DFT results

| Crystal | Space group | Case | Method | Remark | Result |
|---|---|---|---|---|---|
| W(110) (clean surface) | - | tetrakis(dimethylamido)hafnium adsorbed on a full inhibitor layer of N,N-dimethylaniline (bound by PhNMe2 → C8H10N* + ½ H2; 2.0 per nm²), 10 Pa gas pressure, 1.48 nm² cell | transition-state theory on r²SCAN+rVV10 | not checked against measurements; with estimated vibrations | log10 of the equilibrium fractional coverage by the intact molecule, ignoring reactions (250 °C) -7.3 |
| bulk antipolar orthorhombic (Pbca) Hf0.5Zr0.5O2 | - | - | LDA on r²SCAN+rVV10 geometries | not checked against measurements | energy relative to the bulk monoclinic (P21/c) phase 26.8 meV per cation |
| TiC | Fm-3m | B trapped at a vacancy of C, B next to 6 Ti | PBEsol on rescaled r²SCAN geometries | not checked against measurements | binding energy of interstitial B to the vacancy (positive if they attract, without zero-point energy) 1.26 eV; binding energy of interstitial B to the vacancy (positive if they attract, with zero-point energy from r2SCAN) 1.27 eV |
| Y substituting for Al paired with O substituting for N at the 180° domain wall on (10-10) in wurtzite AlN | - | zigzag inversion domain boundary (IDB*), charge state q = +1, defect at fractional coordinates (0.333, 0.667, 0) and (0.333, 0.667, -0.5) of the non-polar parent cell, one defect per 93 Å² of wall, planar wall motion | r²SCAN+rVV10 | not checked against measurements | barrier for the same area of wall without the defect 3.109 eV |
| Si–N bond scission in aqueous Si(NH<sub>2</sub>)<sub>3</sub>-NHCH<sub>3</sub>, a molecular model of SiCN, by H2O with the aid of H<sub>3</sub>PO<sub>4</sub> | - | 3 added explicit waters, c(etchant) = 1 mol/L, along the associative path | PBE0-D3(BJ)/SMD//B3LYP-D4 | this method missed its lab check; probably overstates the barrier, as another protonated group would leave first; another path, with a much lower barrier, may be taken instead; ωB97M-V's Si-N barriers are far below those from measured etch rates | Gibbs energy barrier at 25 °C (largest rise from the reactants or any minimum reached first) 42.9 kJ/mol; log10 of the Eyring rate per bond in s⁻¹ (25 °C, 1 mol/L of etchant) 5.3 |
| non-crystalline InGaZnO<sub>4</sub> | - | O atom (bonded to 1 In and 2 Ga; 3.31 Å from the defect) at an O vacancy holding one H (charge -1; as H on metal; the missing O was bonded to 3 In and 1 Ga; nearest metals Ga at 2.0 Å, Ga at 2.2 Å, In at 2.3 Å, In at 2.3 Å and In at 2.9 Å) | r2SCAN | such values missed their lab check; a learned potential made the glass; metals trap two of the electrons, and in HSE06 such forms are almost never as stable as charge +1; includes a lasting rearrangement of the glass | quadrupole coupling C_Q of ¹⁷O -4.36 MHz; field-gradient asymmetry η 0.72 |
| gas-phase reaction AlH2(NiPr2) → AlH3 + iPrN=CMe2 | - | - | CCSD(T)//PBE0-D3(BJ) | not checked against measurements | reaction enthalpy at 298 K 160.4 kJ/mol |
| amorphous multicomponent oxide with In, Ga and Zn cations in a mole ratio of 1:1:2 | - | O vacancy (charge +1; the missing O was bonded to 1 In and 2 Ga; nearest metals Ga at 1.8 Å, In at 2.3 Å, Ga at 3.0 Å, Zn at 3.1 Å and Ga at 3.4 Å) | LAK on r²SCAN geometries | not checked against measurements; a learned potential made the glass; it may ionize in a larger cell; this form is never the stable one in HSE06 | standard deviation of the whole ESR pattern from In, Ga and H hyperfine splittings 115.9 mT; standard deviation of the whole ESR pattern from In, Ga and H hyperfine splittings (without the nucleus that adds most) 57.7 mT; participation ratio of the spin (as a share of a cell of about 160 atoms) 0.065 |